r2SCAN run on YReB4 (space group Pbam) finished: L* value = 72, CIELAB a* (+ red, − green) = -1, CIELAB b* = 2, C* value in CIELAB color space = 2
r2SCAN run on YRu3Si7 (space group R-3c, rhombohedral), 99Ru Mössbauer spectrum finished: Ru isomer shift relative to Ru metal = -0.16 mm/s, ruthenium nuclear quadrupole coupling e²Qq = -0.20 mm/s, Ru-site V_zz = -2.54 ×10²¹ V/m², asymmetry parameter η of the Ru EFG tensor = 0.71
r2SCAN+U+rVV10 run on TlAg2MoCl6 (space group R-3, rhombohedral) finished: E(VB) − E(VB−1) in the spin channel of the valence-band maximum = 0.00 eV
r2SCAN+U+rVV10 run on RbBiCuBr6 (space group P1) finished: normalized first moment of the occupied Cu 3d projected density of states about the VBM = -3.40 eV, Br 4p orbital occupancy per atom = 5.5, normalized first moment of the occupied Br 4p projected density of states about the VBM = -1.59 eV